Simulation summary

[r2SCAN] BaTe3O8 (#15): energy separation between the two highest valence bands = 0.00 eV